Simulation summary

When Zr6CSb in R-3 is calculated with LDA, the formation enthalpy is -0.44 eV/atom.